CdZr₄Sc in #65
functional: PBEsol
remark: without LO-TO splitting
highest-frequency Γ mode without LO–TO splitting: 197 cm^-1

CuMnCo₂Sc₂Ge₄ in #21
functional: PBEsol
remark: without LO-TO splitting
highest-frequency Γ mode without LO–TO splitting: 336 cm^-1